Simulation summary

| Compound | Space group | Case | Functional | Strain energy [meV atom⁻¹] | Average in-plane stress (σ_xx + σ_yy)/2 (tensile > 0) [GPa] |
|---|---|---|---|---|---|
| TiSiO4 | F-43m | (001)-plane biaxial strain: +3% | WC | 9.527 | 2.533 |
| SnGe3Si6 | R3m | +2.4% biaxial strain in the (0001) plane, other dimensions held | GFN1-xTB (tight binding) | 12.98 | 3.420 |